Calculated properties

| formula | space group | case | theory | remark | thermoelectric power (TEP) at 600 K with doping of 1e+18 per cubic centimetre [μV/K] | thermoelectric power (TEP) at 600 K with doping of 1e+19 per cubic centimetre [μV/K] | thermoelectric power (TEP) at 600 K with doping of 1e+20 per cubic centimetre [μV/K] | thermoelectric power (TEP) at 600 K with doping of 1e+21 per cubic centimetre [μV/K] |
|---|---|---|---|---|---|---|---|---|
| rhombohedral DyOF | - | mobile electrons | HSE06 hybrid DFT | - | -718 | -519 | -321 | -126 |
| TiRuIrIn | F-43m | mobile electrons | r2SCAN with spin–orbit coupling | The undoped crystal's own electrons and holes change the coefficient by 10 μV/K or more up to 10²¹ per cm³ at 300 K, up to 10²¹ at 600 K and up to 10²¹ at 900 K, and the second set's often at heavier doping and lower temperature too. Those values, of which some even have their sign reversed, hang on the overlap, and on giving electrons and holes the same relaxation time. HSE06 gives these bands a gap of 0.26 eV | -9 | -12 | -35 | -100 |
| alpha-BaZrF6 | - | mobile electrons | r2SCAN with spin–orbit coupling | The electrons are so heavy that they may hop rather than move in bands, which the calculation assumes | -787 | -589 | -390 | -195 |
| La2GeWO8 | I-4 | mobile electrons | r2SCAN with spin–orbit coupling | - | -732 | -534 | -335 | -140 |